With r²SCAN, we obtain for Zn6AuPt2 (C2/m) a worst-axis ρ_0λ of 14.6 ×10⁻¹⁶ Ω m².
With r²SCAN, we obtain for AuAg3F8 (C222) a worst-axis ρ_0λ of 254 ×10⁻¹⁶ Ω m².